First-principles data

rev-vdW-DF2 run on surface reaction CH3C(CH)(CH3)NH2* + O* ⟶ CH3C(C)(CH3)NH2* + OH* on the Mo(110) slab (remark: this method missed its lab check) finished: E_a relative to separately adsorbed reactants = 1.30 eV
rev-vdW-DF2 run on elementary step cyclo[C(CHCH2)CHCHCHCH]* + O* -> cyclo[C(CHCH)CHCHCHCH]* + OH* on the Ru(10-11) surface (remark: this method missed its lab check) finished: E_a relative to separately adsorbed reactants = 1.30 eV